Simulation summary

We ran DFT-PBEsol on Ti2N2S (Cmc21) and found that its volume is 17.6 Å³ per atom.